First-principles data

Crystal; Symmetry; Case; Method; Remark; Result
corundum (alumina); -; fluorine substitutional on oxygen, charge 0, spin 1/2, about C2 symmetry, nucleus: Al with 1 F at 1.78 Å and 5 O at 1.85 to 1.97 Å, 2.96 Å from the atom with the most spin, mean of 2 alike; HSE06; this charge is never the stable one; "²⁷Al quadrupolar coupling constant -2.83 MHz; EFG asymmetry (Vxx − Vyy)/Vzz 0.67; site spin magnetisation (Voronoi-cell integration) 0.009 electrons; local s-channel spin population (PAW-sphere projection) 0.002 electrons; integrated p spin density inside the atomic PAW sphere 0.002 electrons"
wurtzite AlN; P63mc; Al on N's site, charge -1, spin 1/2, about Cs symmetry, nucleus: Al with 3 N at 1.91 to 1.92 Å and 1 Al at 2.27 Å, 2.27 Å from the atom with the most spin; HSE06; -; "²⁷Al quadrupolar coupling constant -2.51 MHz; EFG asymmetry (Vxx − Vyy)/Vzz 0.24; site spin magnetisation (Voronoi-cell integration) -0.001 electrons; local s-channel spin population (PAW-sphere projection) -0.003 electrons; integrated p spin density inside the atomic PAW sphere -0.004 electrons; d-orbital spin population in the atom's PAW sphere 0.001 electrons"
low quartz (silica); -; aluminum-boron pair (Al_Si–B_Si), charge -1, spin 1/2, about C1 symmetry, nucleus: Al with 4 O at 1.70 to 1.84 Å, part of the defect, 1.84 Å from the atom with the most spin; DD-PBE0 on HSE06 geometries; HSE06, which gave the structure, may spread the hole too far; "²⁷Al quadrupolar coupling constant 9.70 MHz; site spin magnetisation (Voronoi-cell integration) -0.003 electrons"